First-principles data

SiN (space group Cmc21) by HSE06 -> computed electronic band gap 2.54 eV
K3(BH4)Cl2 (space group I-4m2) by HSE06 -> computed electronic band gap 6.86 eV
Na3VO4 (space group P21) by r2SCAN -> computed electronic band gap 4.18 eV
LaPSe (space group P21/m) by HSE06 -> computed electronic band gap 0.91 eV
KGa2AsSe2 (space group P-4m2) by HSE06 -> computed electronic band gap 1.70 eV
CsAlO2 (space group Immm) by HSE06 -> computed electronic band gap 5.34 eV
Nb2MoGe (space group P42/mmc) by r2SCAN -> computed electronic band gap 0.00 eV
BaAuBi (space group P63/mmc) by HSE06 -> computed electronic band gap 0.00 eV